DFT results

Ba3NF3 [No. 11] by PET-MAD-S 1.6 (machine-learned potential) => formation enthalpy -2.9 eV per atom
Ga3CuLa [No. 107] by BLYP (remark: doubtful: it includes the strain energy of another functional's geometry) => formation enthalpy -0.4 eV per atom
Y3PTe2 [No. 164] by PET-OMat-S (machine-learned potential) => formation enthalpy -1.5 eV per atom
Rh4Cu [I4/m] by PBEsol => formation enthalpy 0.0 eV per atom
ordered PtS0.5Se1.5 [No. 6], two-dimensional crystal, 1 layer by vdW-DF2 (remark: doubtful: it includes the strain energy of another functional's geometry) => formation enthalpy -0.2 eV per atom
Al2AuTi3 [No. 65] by r2SCAN+D3(BJ)+SOC (remark: doubtful: it includes the strain energy of another functional's geometry) => formation enthalpy -0.5 eV per atom
Al2LiSc2 [No. 127] by GAM (remark: doubtful: it relaxed to a cell whose proportions differ from the given one's by over 8%) => formation enthalpy 0.0 eV per atom
TiInTl2Cl6 [No. 148] by PBEsol => formation enthalpy -1.2 eV per atom
Ti2MoAl8Ni [P3m1] by PBEsol => formation enthalpy -0.3 eV per atom
AlPdSr2 [No. 160] by SG4 (remark: doubtful: it includes the strain energy of another functional's geometry) => formation enthalpy -0.4 eV per atom
TiZrGe [No. 139] by BEEF-vdW (remark: doubtful: it includes the strain energy of another functional's geometry) => formation enthalpy -0.7 eV per atom
RhNb2S6 [No. 12], two-dimensional crystal, 1 layer by rVV10 => formation enthalpy -0.8 eV per atom
Pb2Ru2YLaSi2 [No. 2] by PBEsol => formation enthalpy -0.7 eV per atom
H8N2IBr [P4mm] by RPA@r2SCAN => formation enthalpy -0.5 eV per atom
ordered Mo1.5W0.5Ru5Cu [No. 44] by PET-OMAD-S (machine-learned potential) => formation enthalpy 0.0 eV per atom
Ag2RbCl3 [No. 71] by MACE-MPA-0+D3(BJ) (machine-learned potential) => formation enthalpy -1.1 eV per atom
V5TiS6 [No. 162] by PET-OMat-S (machine-learned potential) => formation enthalpy -1.0 eV per atom
GaNi2Zr2Sb [No. 122] by SevenNet-l3i5 (machine-learned potential) => formation enthalpy -0.7 eV per atom
Zn4NiRh3 [No. 123] by LAK => formation enthalpy -0.4 eV per atom
NbW2Pt2Si6 [Cm] by r2SCAN+SOC => formation enthalpy -0.2 eV per atom
MoTi3C4 [No. 12] by HSE06 (remark: doubtful: it includes the strain energy of another functional's geometry) => formation enthalpy -0.8 eV per atom
ordered Mg4AuCu2Al0.5Ga0.5 [No. 10] by SOGGA (remark: doubtful: it includes the strain energy of another functional's geometry) => formation enthalpy -0.2 eV per atom
Ga2TiZr2 [No. 127] by BEEF-vdW (remark: doubtful: it includes the strain energy of another functional's geometry) => formation enthalpy -0.5 eV per atom
Hf3TiS4Se4 [Pm] by r2SCAN+rVV10 (remark: doubtful: it includes the strain energy of another functional's geometry) => formation enthalpy -1.6 eV per atom